DFT results

| formula | space group | system | method | result |
|---|---|---|---|---|
| Sn2TiO4 | P42/mbc | - | HSE06 hybrid DFT | enthalpy of formation -2.1 eV per atom |
| CoAl₃ | P6₃/mmc | +0.75% axial strain in the [0001] direction | GGA-PBEsol | DOS within ~0.2 eV of EF 0.209 states/eV per atom; E(ε) − E(0) 0.697 meV/atom; uniaxial stress (+ tensile, − compressive) 2.107 GPa |